DFT results

## Eu2CuGe4O12 in P-1, No. 2
DFT (r2SCAN) results
magnetic moment: 0.7 μ_B/atom

## MnTaS4 in P2/m, No. 10
hybrid DFT (HSE06) results
theoretical band gap: 0.0 eV

## alpha-NaFeO2-type KBiSe2
r²SCAN+rVV10 results
average net Bader charge per K atom: 0.79 e
average net Bader charge per Bi atom: 1.20 e
average net Bader charge per Se atom: -0.99 e

## AgPuSe2 in P-421m, No. 113
r²SCAN+rVV10 results
ΔHf: -1.2 eV per atom